formula; space group; system; functional; remark; result
Hf₂GeSiO₈; C2/m; -; SevenNet-l3i5 (machine-learned potential); -; atomic volume 10.8 Å^3/atom
Al₂Ir; P4/mmm; -; DFT-r2SCAN; without LO-TO splitting; ω_max(Γ) 380 cm⁻¹
Zn₃MgO₄; Pm; [001], [100] shear strain component = +2.25%; CHGNet 0.3.0 (machine-learned potential); -; "ΔE vs. the undeformed cell 0.642 meV/atom; shear stress 0.731 GPa"
KNO2; Imm2; -; DFT-PBEsol; -; lowest optical-branch frequency at the BZ center (negative for an imaginary mode) 96.03 cm⁻¹
defect chalcopyrite Al₂HgS₄; -; -; AM05; -; calculated VBM–CBM gap 2.07 eV
SnSi₇; Pmm2; pressurized to 2 GPa; DFT-HSE06; doubtful: the step to a band edge, which was taken from another method's bands, may not hold here; calculated VBM–CBM gap 0.77 eV
GaAuRb₂Cl₆; Fm3̄m; -; PET-MAD-S 1.6 (machine-learned potential); -; atomic volume 26.3 Å^3/atom
SnNiRuSi; Pmn2₁; (100) in-plane biaxial strain of +0.8%; PET-MAD-S 1.6 (machine-learned potential); -; "ΔE vs. the undeformed cell 1.349 meV/atom; average in-plane stress (tensile positive) 1.625 GPa"